Calculated properties

The initial uptake of bis(ethylcyclopentadienyl)ruthenium after the inhibitor benzenethiol (100 Pa; a full layer wherever it stays) on adsorbate-free Ru(0001) against model SiOCH (methylated a-SiO2, 2.8 Si-bound CH3 and 1.4 OH per square nanometre) (partial pressure of the precursor: 10 Pa) was studied in transition-state theory on rev-vdW-DF2//r2SCAN+rVV10 (no better than guessing on published processes) (remark: this method missed its lab check on sticking probabilities; first steps on ideal surfaces, not a film's selectivity; one patch of a glass that a learned potential made; the limits are for a further step that takes 1 s or no time; the slab may have a lower form; this approach missed its lab check on selectivity; uptake on Ru(0001) is rough; uptake on SiOCH may be too high), where its lower bound on the base-10 logarithm of the uptake rate on Ru(0001) relative to SiOCH at 150 °C equals -15.2, its lower bound on the base-10 logarithm of the uptake rate on Ru(0001) relative to SiOCH at 250 °C equals -11.0, its lower bound on the base-10 logarithm of the uptake rate on Ru(0001) relative to SiOCH at 350 °C equals -10.0, its upper limit of log10 of the uptake rate on Ru(0001) over that on SiOCH at 150 °C equals -4.5, its upper limit of log10 of the uptake rate on Ru(0001) over that on SiOCH at 250 °C equals -4.8 and its upper limit of log10 of the uptake rate on Ru(0001) over that on SiOCH at 350 °C equals -4.7.